Calculated properties

trigonal Ga2AlP2As (space group P3m1, #156)
functional: MS2
effective mass of electrons: 0.37 m_e

Ta2O5 (space group Cmmm), -1.5% biaxial strain in the (001) plane
functional: PBE
remark: doubtful
effective mass of electrons: 0.41 m_e

Pb3ZnS2Se2 (space group Cm)
functional: r2SCAN
effective mass of electrons: 0.37 m_e

YSc2InN4 (space group Cmme)
functional: PBE
effective mass of electrons: 0.27 m_e

tetragonal YBiO2Te (space group I4mm, #107)
functional: WC
effective mass of electrons: 0.17 m_e

tetragonal BiYAl2O6 (space group I-42m, #121), at 4 GPa
functional: PBEsol
effective mass of electrons: 0.29 m_e

hexagonal tin(IV) oxide (SnO2) (space group P6_222, #180)
functional: PBEsol
effective mass of electrons: 0.36 m_e
expt.: SnO2 (P42/mnm): electron mass = 0.3 m_e (density-of-states)

rhombohedral Sc4InN5 (space group R-3m, #166)
functional: LDA
effective mass of electrons: 0.35 m_e

monoclinic YIn3Al2N6 (space group Cm, #8)
functional: PBE+D2
effective mass of electrons: 0.16 m_e

cubic lead titanium oxide (space group Pm-3m, #221)
functional: PBE+U
remark: doubtful
effective mass of electrons: 0.81 m_e

pyrochlore Bi2Sn2O7 (space group Fd-3m), +3% biaxial strain in the (001) plane
functional: PBEsol
effective mass of electrons: 0.39 m_e

Hf3S4Se2, ultrathin sheet
functional: PBE
remark: doubtful
effective mass of electrons: 0.41 m_e

trigonal GeScSb3Te7 (space group P3m1, #156)
functional: LDA
remark: doubtful: the gap is so narrow that the bands may be inverted
effective mass of electrons: 0.17 m_e

tetragonal PbSnTi2O6 (space group P4/mmm, #123)
functional: PBEsol
remark: doubtful
effective mass of electrons: 0.64 m_e

hexagonal YLuCl6 (space group P-6, #174)
functional: PBEsol
effective mass of electrons: 1.03 m_e

trigonal HfZrS4 (space group P-3m1, #164), -0.8% uniaxial strain along [1-100]
functional: LDA
remark: doubtful
effective mass of electrons: 0.52 m_e